Simulation summary

At the RPBE-D3//r2SCAN+rVV10 level, O3 adsorbed on bare monoclinic WO3(001) (coverage 0.92 per nm², intact) shows an adsorbate binding energy Eb (more negative = stronger binding) of -0.28 eV. At the rev-vdW-DF2 level, the reaction Al(N(CH3)2)2(acac)* → Al(N(CH3)2)(acac)* + N(CH3)2* on Al-terminated Ni2Al3(10-11) (acac: acetylacetonate) shows a length of the breaking Al-N bond in the transition state of 3.36 angstrom, a TS imaginary mode frequency with a frozen slab (absolute value) of 64 cm⁻¹, a Q_ads^TS (Bader, net) of -2.45 e and a ΔE_ZPE‡ for the forward reaction of -0.06 eV. According to harmonic transition-state theory on r2SCAN+rVV10//rev-vdW-DF2, the elementary step Si3H8* → SiH3SiH2SiH2* + H* on NbSi2(10-12) (Si termination) with CH3 pre-adsorbed at 7.8 per nm² (1.53 nm² cell) (remark: the same calculation in rev-vdW-DF2 missed its lab check on clean surfaces' barriers; the surface itself rearranges; an adsorbed state may be short-lived; may include a further rebuilding of the surface; getting through the layer probably has a higher barrier) has a log10 of the backward rate constant in site⁻¹ s⁻¹ at 300 °C and unit coverages of 11.0. At the r2SCAN ΔSCF on r2SCAN+rVV10 geometries level, a surface Cu atom (bonded to 8 Cu, and to Cl of the adsorbate; 0.1 Å above the adsorbate-free surface's top heavy atom; one of 4 alike) beside adsorbed atomic Cl on bare Cu(100) (coverage 0.99 per nm²) shows a Cu 2p3/2 core-level binding energy relative to EF (calibrated against one experimental peak) of 932.52 eV, a Cu 2p3/2 core-level shift with respect to the substrate line of -0.29 eV, a ΔBE_initial(Cu 2p3/2) vs. substrate peak of -0.59 eV and a Cu 2p3/2 core-level shift from the substrate line (final-state part only) of 0.30 eV.